Formula  System  Method  Remark  Segregation energy E_seg referenced to the lowest-energy site in bulk CoSi2 (negative = favorable) [eV]
interstitial O at the asymmetric 61.9° grain boundary (1 -5 5)/(-7 -1 1) (Σ17) in fluorite CoSi2  site ranked 3 of 77 from the most stable by a learned potential, 0.99 solute atoms per nm²  PBEsol  not checked against measurements; may depend on the cell's size  -1.39